DFT results

When Mo2S2SeTe in P3m1 is calculated with r2SCAN+rVV10, the softest optical mode frequency at q = 0 (negative if unstable) is 24.39 cm^-1.
When Pd3In2S2 in R-3m is calculated with HSE06, the computed band gap is 0.0 eV.
When W₃MoRu₂ in Cmmm is calculated with PET-OMat-S (machine-learned potential), the formation energy from the elements is 0.2 eV/atom.
When In8P7As in P3m1 is calculated with optB86b-vdW, the computed band gap is 0.3 eV.
When Ge₄Si₃C in Pm (-3.6% biaxial strain parallel to (100)) is calculated with PET-OMat-S (machine-learned potential), the softest optical mode frequency at q = 0 (negative if unstable) is 23.16 cm^-1.
When Hf2ZrGeO8 in C222 is calculated with GGA-PBEsol (remark: without LO-TO splitting), the highest optical phonon frequency at Γ is 820 cm^-1.
When RhNiAg₄ in Pmmm is calculated with GGA-PBEsol (remark: without LO-TO splitting), the highest optical phonon frequency at Γ is 209 cm^-1.
When SnI₂ in P3m1 (+3.38% shear, axes [0001] and [11̄00]) is calculated with r2SCAN+rVV10, the softest optical mode frequency at q = 0 (negative if unstable) is 11.95 cm^-1.
We ran PET-OMAD-S (machine-learned potential) on InAlO₂ in P6₃/mmc and found that its C44 is 66.62 GPa, its polycrystalline Poisson's ratio ν (Hill average) is 0.249, its polycrystalline longitudinal elastic wave velocity v_l is 6.891 km/s, its transverse sound velocity v_t of the polycrystalline aggregate is 3.982 km/s and its Debye temperature from elastic constants is 577.7 K.
We ran GGA-PBEsol on BaPdSiGe₂ in I4mm (+1% biaxial strain parallel to (100)) and found that its softest optical mode frequency at q = 0 (negative if unstable) is 107.6 cm^-1.
When Ti₄Ga₃ in P6/mmm is calculated with GGA-PBEsol, the D(E) averaged from about 0.2 eV below to about 0.2 eV above E_F is 0.428 states/eV per atom, the arithmetic mean of the Voigt and Reuss shear moduli is 102.9 GPa, the Young's modulus (Voigt–Reuss–Hill average) is 244.5 GPa, the C11 is 274.2 GPa, the C12 is 54.18 GPa and the C13 is 66.24 GPa.
When MgCd₂Sn in P4/mmm (using the MgAg₂Sn cell parameters) is calculated with r²SCAN, the average nearest-neighbor distance is 3.007 angstrom and the average nearest-neighbor distance at the 12-coordinate Cd site is 3.017 angstrom.
We ran r²SCAN on Ca₂MgTe₂S in Immm (remark: doubtful) and found that its effective mass of electrons is 0.44 mₑ.
We ran HSE06 on LaSc₂InN₄ in I4/mmm and found that its computed band gap is 1.1 eV.
When BaGeF₆ in R3̄ is calculated with HSEsol+SOC (remark: without LO-TO splitting), the highest optical phonon frequency at Γ is 637 cm^-1.
When MgHf2Sn in P4/mmm is calculated with LDA, the D(E) averaged from about 0.2 eV below to about 0.2 eV above E_F is 0.820 states/eV per atom and the average v_F is 4.159 10⁵ m/s.
When LaMg₃ in P6₃/mmc is calculated with r²SCAN, the basal-plane resistivity due to electron-phonon scattering at 300 K is 125.9 micro-ohm cm, the phonon-induced electrical resistivity in the c direction at 300 K is 86.91 micro-ohm cm, the λ_e-ph is 0.564 and the electron MFP at 300 K is 2.331 nm.
When AlScGe2O7 in C2 is calculated with r²SCAN, the mean atomic volume is 11 Å³/atom.
When Ruddlesden-Popper Ba2ZrO4 in I4/mmm (+1% uniaxial strain along [100]) is calculated with DD-RSH-CAM, the computed E_g^dir is 6.006 eV.
We ran GGA-PBEsol on SiSe2 in I-42d (at 1.5 GPa) and found that its softest optical mode frequency at q = 0 (negative if unstable) is 70.79 cm^-1, its orientation-averaged phonon thermal conductivity at 300 K is 4.597 W m-1 K-1, its in-plane (⊥ c) lattice thermal conductivity at 300 K is 4.111 W m-1 K-1, its lattice thermal conductivity parallel to c (300 K) is 5.567 W m-1 K-1 and its average κ_L at 300 K (isotopically pure) is 4.770 W m-1 K-1.
We ran GGA-PBEsol on Zr5TiSn2 in I4/mmm and found that its softest optical mode frequency at q = 0 (negative if unstable) is 32.88 cm^-1.
When Hg₂Ge₂Bi₃As in C2 is calculated with r²SCAN, the mean atomic volume is 32 Å³/atom.
When MgTe in F4̄3m (uniaxially strained by +1% along [110]) is calculated with r²SCAN (remark: without LO-TO splitting), the highest optical phonon frequency at Γ is 238 cm^-1. Measurements on unstrained MgTe (phase not stated) find a zone-centre TO phonon of 235 cm⁻¹ (300 K, Raman spectroscopy).
We ran GGA-PBEsol on Al₃PAs₂ in Imm2 and found that its softest optical mode frequency at q = 0 (negative if unstable) is 91.72 cm^-1, its orientation-averaged phonon thermal conductivity at 300 K is 44.13 W m-1 K-1, its average κ_L at 300 K (isotopically pure) is 44.13 W m-1 K-1, its average high-frequency dielectric constant is 9.139 and its orientationally averaged refractive index in the long-wavelength limit is 3.023.